c-BN, vanadium at the B position by HSE06 hybrid DFT -> nearest-neighbour V–N distance, charge state -1 1.84 Å, magnitude of the V displacement from its lattice site for defect charge -1 0.06 Å